First-principles data

We ran r2SCAN+rVV10 on anatase TiO2 with 1 Sr for Ti and 1 O vacancy in 8 formula units (lowest arrangement found, stress-free, space group P1, the ideal anatase cell's axes a ≤ b) (remark: not checked against measurements; the anatase cell is probably only metastable; the anatase cell is partly reconstructed; includes local shifts around the defects) and found that its average polar shift of Ti in the a direction is 0.084 Å, its mean polar displacement Δ_Ti along b is 0.098 Å, its mean polar off-centring of titanium along the c axis is 0.159 Å and its P_ion (formal charges) is 30.8 μC/cm².
When rutile TiO2 with 1 S for O in 8 formula units (stress-free, space group Cm, the ideal rutile cell's axes a ≤ b) is calculated with r2SCAN+rVV10 (remark: not checked against measurements; undoped rutile TiO2 comes out much too soft; includes local shifts around the defects), the average polar shift of Ti in the a direction is 0.110 Å, the mean polar displacement Δ_Ti along b is 0.100 Å and the mean polar off-centring of titanium along the c axis is 0.000 Å.
We ran LDA on (Zn, La) co-substituted perovskite SrTiO3 (1 Zn on Ti sites and 2 La on Sr sites per 8 formula units) (lowest-energy configuration found, zero stress, space group P1, pseudocubic axes with a ≤ b ≤ c) (remark: not checked against measurements; omits the quantum motion that keeps real SrTiO3 non-polar; includes local shifts around the defects) and found that its average polar shift of Ti in the a direction is 0.029 Å, its mean polar displacement Δ_Ti along b is 0.020 Å and its mean polar off-centring of titanium along the c axis is 0.038 Å.
We ran LDA on perovskite SrTiO3 with 1 Ba for Sr in 4 formula units ((110) film at -2% biaxial strain, space group Pmm2, pseudocubic axes a ≤ b) (remark: not checked against measurements; functionals disagree on how polar it is; for one orientation of the dopants; omits the quantum motion that keeps real SrTiO3 non-polar; includes local shifts around the defects) and found that its average polar shift of Ti in the a direction is 0.029 Å, its mean polar displacement Δ_Ti along b is 0.029 Å and its mean polar off-centring of titanium along the c axis is 0.000 Å.
We ran PBEsol on perovskite-type SrTiO3 co-doped on the Ti sublattice with 1 Y and 1 Nb per 4 formula units (lowest-energy configuration found, zero stress, space group P1, pseudocubic axes with a ≤ b ≤ c) (remark: not checked against measurements; omits the quantum motion that keeps real SrTiO3 non-polar; includes local shifts around the defects) and found that its average polar shift of Ti in the a direction is 0.131 Å, its mean polar displacement Δ_Ti along b is 0.142 Å and its mean polar off-centring of titanium along the c axis is 0.083 Å.
When anatase-type TiO2 containing 2 interstitial H and 1 Ti-site Ca for every 8 formula units (relaxed to zero stress, lowest-energy configuration sampled, SG P1, axes as in ideal anatase, a ≤ b) is calculated with PBEsol (remark: not checked against measurements; includes local shifts around the defects), the average polar shift of Ti in the a direction is 0.003 Å, the mean polar displacement Δ_Ti along b is 0.039 Å and the mean polar off-centring of titanium along the c axis is 0.045 Å.
We ran PBEsol on TiO2:Lu,Ta (rutile, 1 Lu_Ti + 1 Ta_Ti in 8 f.u.) (lowest-energy config. found, stress = 0, SG Cm, ideal rutile axes, a ≤ b) (remark: not checked against measurements; its symmetry isn't settled; undoped rutile TiO2 comes out much too soft; includes local shifts around the defects) and found that its average polar shift of Ti in the a direction is 0.029 Å, its mean polar displacement Δ_Ti along b is 0.029 Å and its mean polar off-centring of titanium along the c axis is 0.001 Å.
When B-doped rutile TiO2 with 2 B replacing Ti and 1 O vacancy per 12 formula units (most stable of the configurations tested, unstressed P1 structure, axes as in ideal rutile with a ≤ b) is calculated with LDA (remark: not checked against measurements; the rutile cell is partly reconstructed; the rutile cell can't hold a distortion that may lower it; undoped rutile TiO2 comes out much too soft; includes local shifts around the defects), the average polar shift of Ti in the a direction is 0.062 Å, the mean polar displacement Δ_Ti along b is 0.033 Å and the mean polar off-centring of titanium along the c axis is 0.037 Å.
We ran LDA on perovskite SrTiO3 with 1 Ti replaced by Hf in a supercell of 4 formula units (pseudomorphic (001) film on SrRuO3, P1 phase, pseudocubic frame with a ≤ b) (remark: not checked against measurements; functionals give different space groups; for one orientation of the dopants; omits the quantum motion that keeps real SrTiO3 non-polar; includes local shifts around the defects) and found that its average polar shift of Ti in the a direction is 0.001 Å, its mean polar displacement Δ_Ti along b is 0.001 Å and its mean polar off-centring of titanium along the c axis is 0.074 Å.
When perovskite SrTiO3 with 4 Ca for Sr in 8 formula units (one quasi-random cell, (001) film clamped to the lattice of SrMoO3, space group Pm, pseudocubic axes a ≤ b) is calculated with r2SCAN+rVV10 (remark: not checked against measurements; the perovskite cell's tilts and polarity may come from its cation order; for one orientation of the dopants; omits the quantum motion that keeps real SrTiO3 non-polar; includes local shifts around the defects), the average polar shift of Ti in the a direction is 0.185 Å, the mean polar displacement Δ_Ti along b is 0.112 Å and the mean polar off-centring of titanium along the c axis is 0.000 Å.
When anatase-phase TiO2 with 2 Sc substituted for Ti and 1 O atom removed in a cell of 24 formula units (lowest-energy config. found, stress = 0, s.g. Pmm2, ideal-anatase axes a ≤ b) is calculated with r2SCAN+rVV10 (remark: not checked against measurements; includes local shifts around the defects), the average polar shift of Ti in the a direction is 0.000 Å, the mean polar displacement Δ_Ti along b is 0.000 Å, the mean polar off-centring of titanium along the c axis is 0.007 Å and the P_ion (formal charges) is 1.0 μC/cm².
We ran r2SCAN+rVV10 on rutile TiO2 with 1 Mg for Ti and 2 Ta for Ti in 8 formula units (lowest arrangement found, stress-free, space group Imm2, the ideal rutile cell's axes a ≤ b) (remark: not checked against measurements; functionals disagree on how polar it is; undoped rutile TiO2 comes out much too soft; includes local shifts around the defects) and found that its average polar shift of Ti in the a direction is 0.026 Å, its mean polar displacement Δ_Ti along b is 0.026 Å and its mean polar off-centring of titanium along the c axis is 0.000 Å.
We ran PBEsol on perovskite SrTiO3 with 1 Ti replaced by Hf in a supercell of 4 formula units (P1 phase under (111) epitaxial strain of +2%, referred to pseudocubic axes a ≤ b ≤ c) (remark: not checked against measurements; for one orientation of the dopants; omits the quantum motion that keeps real SrTiO3 non-polar; includes local shifts around the defects) and found that its average polar shift of Ti in the a direction is 0.072 Å, its mean polar displacement Δ_Ti along b is 0.071 Å and its mean polar off-centring of titanium along the c axis is 0.099 Å.
We ran PBEsol on Ca-doped rutile TiO2 with 1 Ca replacing Ti and 1 O vacancy per 16 formula units (lowest arrangement found, stress-free, space group Fmm2, the ideal rutile cell's axes a ≤ b) (remark: not checked against measurements; the rutile cell can't hold a distortion that may lower it; undoped rutile TiO2 comes out much too soft; includes local shifts around the defects) and found that its average polar shift of Ti in the a direction is 0.050 Å, its mean polar displacement Δ_Ti along b is 0.050 Å and its mean polar off-centring of titanium along the c axis is 0.000 Å.
We ran r2SCAN+rVV10 on a TiO2/HfO2 superlattice (rutile phase, (001) stacking) (1 and 1 cation planes in turn, stress-free, space group Cmm2, the ideal rutile cell's axes a ≤ b) (remark: not checked against measurements; undoped rutile TiO2 comes out much too soft) and found that its average polar shift of Ti in the a direction is 0.000 Å, its mean polar displacement Δ_Ti along b is 0.000 Å and its mean polar off-centring of titanium along the c axis is 0.209 Å.
When the anatase polymorph of TiO2 with 2 O-site vacancies and substitution of 4 Ti by Al per 8 formula units (relaxed to zero stress, lowest-energy configuration sampled, SG P1, axes as in ideal anatase, a ≤ b) is calculated with r2SCAN+rVV10 (remark: not checked against measurements; the anatase cell is probably only metastable; the anatase cell is partly reconstructed; an anion lies between two sites, so this means little; includes local shifts around the defects), the average polar shift of Ti in the a direction is 0.008 Å, the mean polar displacement Δ_Ti along b is 0.246 Å, the mean polar off-centring of titanium along the c axis is 0.151 Å and the P_ion (formal charges) is 39.2 μC/cm².
When a (001)-oriented SrTiO3/LaAlO3 perovskite superlattice (P4bm phase, stress-free 3/1 cation-layer sequence, a ≤ b along the pseudocubic axes) is calculated with r2SCAN+rVV10 (remark: not checked against measurements; omits the quantum motion that keeps real SrTiO3 non-polar), the average polar shift of Ti in the a direction is 0.000 Å, the mean polar displacement Δ_Ti along b is 0.000 Å, the mean polar off-centring of titanium along the c axis is 0.073 Å and the P_ion (formal charges) is 6.4 μC/cm².
We ran r2SCAN+rVV10 on anatase TiO2:La,Cl (1 La replacing Ti, 1 Cl replacing O, 8-formula-unit cell) (minimum-energy configuration among those tried, stress σ = 0, SG Cm, ideal anatase axes a ≤ b) (remark: not checked against measurements; the anatase cell is partly reconstructed; its symmetry isn't settled; includes local shifts around the defects) and found that its average polar shift of Ti in the a direction is 0.000 Å, its mean polar displacement Δ_Ti along b is 0.125 Å, its mean polar off-centring of titanium along the c axis is 0.081 Å and its P_ion (formal charges) is 24.5 μC/cm².
When anatase-type TiO2 with Ti-site co-doping by 2 Y and 1 W per 8 formula units (relaxed to zero stress, lowest-energy configuration sampled, SG P1, axes as in ideal anatase, a ≤ b) is calculated with r2SCAN+rVV10 (remark: not checked against measurements; the anatase cell is partly reconstructed; includes local shifts around the defects), the average polar shift of Ti in the a direction is 0.003 Å, the mean polar displacement Δ_Ti along b is 0.117 Å, the mean polar off-centring of titanium along the c axis is 0.013 Å and the P_ion (formal charges) is 13.7 μC/cm².
When (Al, H) co-doped rutile TiO2 (1 Ti-site Al and 1 interstitial H in 8 f.u.) ((101) epilayer commensurately strained on SnO2, most stable atomic arrangement identified, sp. gr. P1, crystallographic axes of ideal rutile) is calculated with r2SCAN+rVV10 (remark: not checked against measurements; for one orientation of the dopants; undoped rutile TiO2 comes out much too soft; includes local shifts around the defects), the average polar shift of Ti in the a direction is 0.004 Å, the mean polar displacement Δ_Ti along b is 0.116 Å and the mean polar off-centring of titanium along the c axis is 0.051 Å.
We ran r2SCAN+rVV10 on perovskite BaTiO3 with 2 Ba replaced by Ca in a supercell of 8 formula units (one special quasirandom structure relaxed to zero stress, space group P4mm, pseudocubic a ≤ b ≤ c) (remark: not checked against measurements; the perovskite cell's tilts and polarity may come from its cation order; includes local shifts around the defects) and found that its average polar shift of Ti in the a direction is 0.000 Å, its mean polar displacement Δ_Ti along b is 0.000 Å and its mean polar off-centring of titanium along the c axis is 0.182 Å.
We ran LDA on perovskite SrTiO3 with 1 Zn for Ti and 2 Nb for Ti in 8 formula units (lowest arrangement found, stress-free, space group P4, pseudocubic axes a ≤ b ≤ c) (remark: not checked against measurements; functionals give different space groups; omits the quantum motion that keeps real SrTiO3 non-polar; includes local shifts around the defects) and found that its average polar shift of Ti in the a direction is 0.000 Å, its mean polar displacement Δ_Ti along b is 0.000 Å and its mean polar off-centring of titanium along the c axis is 0.043 Å.
We ran LDA on (Al, H) co-doped rutile TiO2 (2 Ti-site Al and 2 interstitial H in 8 f.u.) (most stable of the configurations tested, unstressed P1 structure, axes as in ideal rutile with a ≤ b) (remark: not checked against measurements; undoped rutile TiO2 comes out much too soft; includes local shifts around the defects) and found that its average polar shift of Ti in the a direction is 0.023 Å, its mean polar displacement Δ_Ti along b is 0.021 Å, its mean polar off-centring of titanium along the c axis is 0.029 Å and its P_ion (formal charges) is 4.7 μC/cm².
We ran r2SCAN+rVV10 on perovskite SrTiO3 with 3 Ba for Sr in 4 formula units (lowest arrangement found, (001) film at -1% biaxial strain, space group Pm, pseudocubic axes a ≤ b) (remark: not checked against measurements; functionals give different space groups; for one orientation of the dopants; omits the quantum motion that keeps real SrTiO3 non-polar; includes local shifts around the defects) and found that its average polar shift of Ti in the a direction is 0.037 Å, its mean polar displacement Δ_Ti along b is 0.037 Å and its mean polar off-centring of titanium along the c axis is 0.146 Å.
We ran r2SCAN+rVV10 on anatase-type TiO2 with Ti-site co-doping by 1 Al and 1 V per 16 formula units (relaxed to zero stress, lowest-energy configuration sampled, SG P1, axes as in ideal anatase, a ≤ b) (remark: not checked against measurements; includes local shifts around the defects) and found that its average polar shift of Ti in the a direction is 0.007 Å, its mean polar displacement Δ_Ti along b is 0.002 Å and its mean polar off-centring of titanium along the c axis is 0.008 Å.
When perovskite-type BaTiO3 ((110) thin film at a biaxial misfit strain of -2%, Amm2 symmetry, a ≤ b in pseudocubic notation) is calculated with PBEsol (remark: not checked against measurements), the average polar shift of Ti in the a direction is 0.108 Å, the mean polar displacement Δ_Ti along b is 0.108 Å and the mean polar off-centring of titanium along the c axis is 0.000 Å.
When (Sc, F) co-substituted perovskite SrTiO3 (1 Sc on Ti sites and 1 F on O sites per 8 formula units) (most stable configuration found, fully relaxed, monoclinic Cm, pseudocubic a ≤ b ≤ c) is calculated with PBEsol (remark: not checked against measurements; omits the quantum motion that keeps real SrTiO3 non-polar; includes local shifts around the defects), the average polar shift of Ti in the a direction is 0.031 Å, the mean polar displacement Δ_Ti along b is 0.031 Å and the mean polar off-centring of titanium along the c axis is 0.100 Å.
When perovskite SrTiO3 with 4 Sr replaced by Ca in a supercell of 8 formula units (one quasi-random cell, (001) film clamped to the lattice of LaNiO3, space group Pm, pseudocubic axes a ≤ b) is calculated with PBEsol (remark: not checked against measurements; the perovskite cell's tilts and polarity may come from its cation order; for one orientation of the dopants; omits the quantum motion that keeps real SrTiO3 non-polar; includes local shifts around the defects), the average polar shift of Ti in the a direction is 0.000 Å, the mean polar displacement Δ_Ti along b is 0.009 Å and the mean polar off-centring of titanium along the c axis is 0.143 Å.
We ran PBEsol on Gd-doped rutile TiO2 with 2 Gd replacing Ti and 1 O vacancy per 16 formula units (most stable of the configurations tested, unstressed P1 structure, axes as in ideal rutile with a ≤ b) (remark: not checked against measurements; the rutile cell is partly reconstructed; the rutile cell can't hold a distortion that may lower it; undoped rutile TiO2 comes out much too soft; includes local shifts around the defects) and found that its average polar shift of Ti in the a direction is 0.055 Å, its mean polar displacement Δ_Ti along b is 0.052 Å and its mean polar off-centring of titanium along the c axis is 0.037 Å.
We ran PBEsol on perovskite-type SrTiO3 co-doped on the Ti sublattice with 1 In and 1 Ta per 8 formula units (lowest-energy configuration found, zero stress, space group P1, pseudocubic axes with a ≤ b ≤ c) (remark: not checked against measurements; functionals give different space groups; omits the quantum motion that keeps real SrTiO3 non-polar; includes local shifts around the defects) and found that its average polar shift of Ti in the a direction is 0.031 Å, its mean polar displacement Δ_Ti along b is 0.038 Å and its mean polar off-centring of titanium along the c axis is 0.110 Å.
When a (111)-oriented SrTiO3/BaZrO3 perovskite superlattice (3 and 1 cation planes in turn, stress-free, space group R3, pseudocubic axes a ≤ b ≤ c) is calculated with r2SCAN+rVV10 (remark: not checked against measurements; functionals disagree on how polar it is; omits the quantum motion that keeps real SrTiO3 non-polar), the average polar shift of Ti in the a direction is 0.015 Å, the mean polar displacement Δ_Ti along b is 0.017 Å and the mean polar off-centring of titanium along the c axis is 0.016 Å.
When rutile TiO2 with 2 Hf for Ti in 8 formula units (one quasi-random cell, stress-free, space group P1, the ideal rutile cell's axes a ≤ b) is calculated with LDA (remark: not checked against measurements; undoped rutile TiO2 comes out much too soft; includes local shifts around the defects), the average polar shift of Ti in the a direction is 0.019 Å, the mean polar displacement Δ_Ti along b is 0.044 Å and the mean polar off-centring of titanium along the c axis is 0.005 Å.